Calculated properties

Q: What does r2SCAN-D4//ωB97X-D3(BJ) give for the gas-phase dissociative electron attachment e⁻ + GaCl(OEt) → GaCl + OEt⁻ (remark: not checked against measurements)?
A: The thermodynamic threshold (T = 0 K) is 0.00 eV.

Q: What does r2SCAN with semicore states give for an In atom (bonded to 6 O at 2.14 to 2.37 Å) in amorphous indium zinc oxide with an atomic In:Zn ratio of 1:2 (defect-free, melt-quenched sample 2) (remark: such values missed their lab check, which had only other elements; a learned potential made the glass; the sign means little, as η is near 1)?
A: The ¹¹⁵In NQCC (C_Q) is -178 MHz.

Q: What does r2SCAN+rVV10//rev-vdW-DF2 give for the reaction SiCl2* → SiCl* + Cl* on Mo(110) precovered with 14.3 Si per nm² (1.12 nm² cell) (remark: not checked against measurements; the surface itself rearranges; the layer rearranges into a higher form than its reference, and a lower one may exist)?
A: The reaction energy with each species adsorbed separately is -0.36 eV.

Q: What does PBEsol + Boltzmann transport with a constant relaxation time give for intermetallic HfAu [P4/nmm, #129] (r2SCAN-optimized geometry) (remark: the same calculation in r2SCAN missed its lab check on Hall coefficients for a constant mean free path; a component's sign depends on the scattering that is assumed)?
A: The ordinary low-field Hall coefficient R_H for B ∥ a at 295 K (negative for electrons) is -1.03 ×10⁻¹⁰ m³/C, the low-field ordinary Hall coeff. (295 K, B ∥ c, n-type negative) is 1.57 ×10⁻¹⁰ m³/C and the ordinary Hall effect (OHE) coefficient averaged over orientations at 295 K (weak field, negative for electrons) is -0.160 ×10⁻¹⁰ m³/C.

Q: What does PBEsol + Boltzmann transport give for MgAlSi (magnesium aluminum silicide) [Pnma, #62] (remark: the same calculation in r2SCAN missed its lab check)?
A: The a-axis phonon-limited resistivity at 673 K is 69.3 micro-ohm cm, the electron-phonon resistivity at 673 K along [010] is 18.2 micro-ohm cm, the ρ_c(673 K), phonon-limited is 24.1 micro-ohm cm and the orientationally averaged phonon-limited resistivity at 673 K is 27.1 micro-ohm cm.

Q: What does r2SCAN give for an interstitial O atom in AlAs (aluminum arsenide)?
A: The Bader charge of the O atom in charge state 0 is -1.43 e and the Bader charge of the O atom in charge state -2 is -1.79 e.

Q: What does ωB97M-V/SMD//B3LYP-D4 give for Si–N bond cleavage in the silicon oxynitride cluster model Si(NHSiH3)(OSiH3)(OH)-NHSiH3 by H3PO4 in aqueous solution (3 additional explicit water molecules, 1 M etchant, associative mechanism) (remark: this method missed its lab check)?
A: The E_el(reactant complex) − E_el(separated reactants) is -42.0 kJ/mol, the electronic energy of the first transition state (Si-O bond formation) relative to the separated reactants is -43.8 kJ/mol, the electronic energy of the intermediate adduct with respect to the isolated reactants is -80.6 kJ/mol, the electronic energy ΔE of the second TS (rupture of the Si–N bond) measured from the separated reactants is -58.6 kJ/mol and the E_el(product complex) − E_el(separated reactants) is -106.9 kJ/mol.

Task: estimate the LAK ΔSCF on r2SCAN geometries result for a Ga atom (neighbours O at 1.81, 1.83, 1.86 and 1.97 Å; nearest metal Zn at 2.87 Å) in a-InGaZnO4 obtained at a quenching rate of 3 K ps⁻¹ (defect-free, melt-quenched sample 2) (remark: not checked against measurements; a learned potential made the glass).
Answer: E_B(Ga 2p) − ⟨E_B(Ga 2p, defect-free film)⟩ -0.13 eV

Task: estimate the r2SCAN result for cleavage through a sheet of interstitial C in the (0001) plane of Ru [P63/mmc] (3.95 C per nm² or 1 per 4 primitive cells of the plane, neutral cell, cut between atomic planes 2.13 Å apart).
Answer: decohesion energy without relaxation at a separation of 0.25 Å beyond the equilibrium interplanar spacing 0.464 J m-2, decohesion energy without relaxation at a separation of 0.45 Å beyond the equilibrium interplanar spacing 1.197 J m-2, decohesion energy without relaxation at a separation of 0.54 Å beyond the equilibrium interplanar spacing 1.557 J m-2, decohesion energy without relaxation at a separation of 0.65 Å beyond the equilibrium interplanar spacing 1.996 J m-2, decohesion energy without relaxation at a separation of 0.9 Å beyond the equilibrium interplanar spacing 2.920 J m-2 and decohesion energy without relaxation at a separation of 1.4 Å beyond the equilibrium interplanar spacing 4.248 J m-2

Q: What does detailed balance with unit sticking on r2SCAN+rVV10//rev-vdW-DF2 give for Al(N(CH3)2)2(Me-AMD) adsorbed on the Al/Rh-terminated RhAl(110) surface (Me-amd: N,N'-dimethylacetamidinate) (remark: the same calculation in rev-vdW-DF2 missed its lab check on binding energies)?
A: The log10 k_des(200 °C) in s⁻¹ is -6.4, the log10 k_des(300 °C) in s⁻¹ is -1.3 and the log10 k_des(400 °C) in s⁻¹ is 2.3.

Q: What does PBEsol on rescaled r2SCAN geometries give for a free-standing 0.8 nm thick (100) film of CuAl2 [I4/mcm] (8 atomic layers, both faces Al-terminated and cut 1.09 Å above the next Al layer, 300 K, current along [001]) (remark: not checked against measurements)?
A: The Sharvin conductance per unit width is 8.37 G₀/nm, the ballistic electrical conductance divided by cross-section area is 0.810 ×10¹⁵ S/m², the (G_bal/A)/(G_bal/A)_bulk is 0.708 and the (σ/τ)/(σ/τ)_bulk at equal constant τ is 0.754.

Q: What does RPA+rSE@PBEsol//r2SCAN+rVV10 give for adsorbed HF on a dried amorphous SiO2 surface having strained, exposed Si atoms and 1.4 free OH groups per nm² (undissociated, 0.69 molecules/nm²) (remark: not checked against measurements; one small patch, and a learned potential made the glass; the surface is metastable, as it has a lower form)?
A: The E_ad (negative values indicate attraction to the surface) is -0.74 eV.